Calculated properties

* a free-standing (111) film of 3 cation layers cut from monoclinic (P21/c) ZrO2, with 4 × (O replaced by 2 F) on each face per 49 Å² cell: one-shot HSE06 on r2SCAN+rVV10 orbitals and geometries (remark: this method missed its lab check; the k-mesh can miss a band edge) ionization energy from the bulk VBM averaged over both surfaces 10.32 eV
* free-standing (001) slab of monoclinic (P21/c) Hf0.5Zr0.5O2 with 6 cation layers, alternately stacked Hf and Zr planes, 2 F replacing one O at a coverage of 2 substitution(s) per 27 Å² cell on each face: one-shot HSE06 on r2SCAN+rVV10 orbitals and geometries (remark: not checked against measurements; the k-mesh can miss a band edge) VBM depth below the mean vacuum level of the two faces 10.26 eV, E_vac − E_CBM averaged over both faces 4.63 eV, theoretical energy band gap (counting any surface states) 5.63 eV
* antipolar Pbca HfO2 (211) slab in vacuum (5 cation layers), indices for (a, b, c) = (10.0, 5.2, 5.0) Å, 4 H2O(ads) per 89 Å² on each side: r2SCAN+rVV10 (remark: not checked against measurements; sensitive to the arrangement of H; the k-mesh can miss a band edge) IP (surface with the higher vacuum level) 6.63 eV, E_vac − E_VBM at the surface with the lower E_vac 6.42 eV, electron affinity of the surface with the higher vacuum level 1.86 eV, electron affinity of the surface with the lower vacuum level 1.65 eV, theoretical energy band gap (counting any surface states) 4.77 eV